DFT results

HfCp(NMe2)3 adsorbed on bare CoSi2(111), ending in a Si-Co-Si trilayer, intact molecule, surface coverage 0.91 nm^-2 by r2SCAN+rVV10 (remark: partly dissociated, with a bond stretched by over 18%) => work function shift upon adsorption -1.15 eV